Simulation summary

Au2La3Sn4 (#12) by DFT-r2SCAN -> L* (CIELAB colour) 73, color coordinate a* -1, b* (CIELAB color) -1, C*ab 1
Pt10SrY (#47) by DFT-r2SCAN -> L* (CIELAB colour) 84, color coordinate a* 0.00, b* (CIELAB color) 5, C*ab 5
La2Pd3Zn6 (#189) by DFT-r2SCAN -> L* (CIELAB colour) 84, color coordinate a* -1, b* (CIELAB color) 6, C*ab 6
CoIn5Yb (#123) by DFT-r2SCAN -> L* (CIELAB colour) 85, color coordinate a* -1, b* (CIELAB color) 2, C*ab 2
CaIr3Sn2 (P6/mmm) by DFT-r2SCAN -> L* (CIELAB colour) 81, color coordinate a* 0.00, b* (CIELAB color) 14, C*ab 14
SrAg2InGa (Imm2) by DFT-r2SCAN -> L* (CIELAB colour) 85, color coordinate a* -5, b* (CIELAB color) 2, C*ab 6
B4MgTi (#191) by DFT-r2SCAN -> L* (CIELAB colour) 70, color coordinate a* -3, b* (CIELAB color) 3, C*ab 5
ScYZn (#194) by DFT-r2SCAN -> L* (CIELAB colour) 68, color coordinate a* 3, b* (CIELAB color) -1, C*ab 4
Ni5AsSe2 (I4/mmm) by r2SCAN+rVV10 -> L* (CIELAB colour) 82, color coordinate a* -2, b* (CIELAB color) 15, C*ab 15
Sr3Zn2 (#127) by DFT-r2SCAN -> L* (CIELAB colour) 86, color coordinate a* 1, b* (CIELAB color) 4, C*ab 4
AsCaPd (#62) by DFT-r2SCAN -> L* (CIELAB colour) 56, color coordinate a* -3, b* (CIELAB color) -16, C*ab 16
Nb3Ru5 (Cmmm) by DFT-r2SCAN -> L* (CIELAB colour) 83, color coordinate a* -2, b* (CIELAB color) -1, C*ab 2
Pd2SnY2 (#71) by DFT-r2SCAN -> L* (CIELAB colour) 76, color coordinate a* 2, b* (CIELAB color) 13, C*ab 13
PdRu4Ti5 (#123) by DFT-r2SCAN -> L* (CIELAB colour) 79, color coordinate a* 1, b* (CIELAB color) -3, C*ab 3
Ga7RhSr2 (#115) by DFT-r2SCAN -> L* (CIELAB colour) 82, color coordinate a* -4, b* (CIELAB color) 3, C*ab 5
PtSc6Se5 (C2/m) by DFT-r2SCAN -> L* (CIELAB colour) 64, color coordinate a* -1, b* (CIELAB color) 11, C*ab 11
Hf2NTiZr (#123) by DFT-r2SCAN -> L* (CIELAB colour) 77, color coordinate a* 2, b* (CIELAB color) 0.00, C*ab 2
La3Mg3Pd2Pt (P-62m) by DFT-r2SCAN -> L* (CIELAB colour) 80, color coordinate a* 0.00, b* (CIELAB color) 15, C*ab 15
CaCu8Sn3 (P3m1) by DFT-r2SCAN -> L* (CIELAB colour) 87, color coordinate a* 1, b* (CIELAB color) 3, C*ab 4
Cu3La2PdSn4 (#115) by DFT-r2SCAN -> L* (CIELAB colour) 78, color coordinate a* -1, b* (CIELAB color) 6, C*ab 6
AsBa2GaPt6 (#166) by DFT-r2SCAN -> L* (CIELAB colour) 75, color coordinate a* 1, b* (CIELAB color) -1, C*ab 1
BiCeO2Y (#107) by DFT-r2SCAN -> L* (CIELAB colour) 55, color coordinate a* 7, b* (CIELAB color) -1, C*ab 7
CoMgSi (#129) by DFT-r2SCAN -> L* (CIELAB colour) 72, color coordinate a* 6, b* (CIELAB color) 7, C*ab 9
As4Rh3Sr2 (#99) by DFT-r2SCAN -> L* (CIELAB colour) 75, color coordinate a* 1, b* (CIELAB color) 6, C*ab 6